rhombohedral Co₈ZnCdSi₆ [R3] / DFT (r2SCAN) (remark: doubtful: it includes the strain energy of another functional's geometry) / energy of mixing from Co4ZnSi3 and Co4CdSi3 in the R3 structure: 5.940 meV/atom